First-principles data

N on O's site near the interface of SiO2 on the polar faces of Al0.25Ga0.75N, 5.6 Å into the amorphous SiO2 from interface 1, the metal face, (0001), of Al0.25Ga0.75N against SiO2, at a site bonded to 2 Si by HSE (remark: one site in one model; this method missed its lab check; includes rebonding) -> trap energy ET − Ev in Al0.25Ga0.75N band-edge reference, vertical transition +1 → 0 2.02 eV, E_relax after vertical transition (+1 → 0) 1.60 eV, total mass-weighted displacement, +1/0 6.9 amu^½ Å